Computed values

[HSE06 on r²SCAN geometries] low-density non-crystalline InGaZnO4 (mass density 5.53 g/cm³), O atom (bonded to 3 Ga; 3.63 Å from the defect) at interstitial H (charge +1; as a hydroxyl; nearest metals Ga at 2.4 Å, Ga at 2.6 Å, Zn at 2.6 Å, Zn at 2.9 Å and Ga at 3.0 Å) (remark: such values missed their lab check; a learned potential made the glass): C_Q(¹⁷O) = 5.38 MHz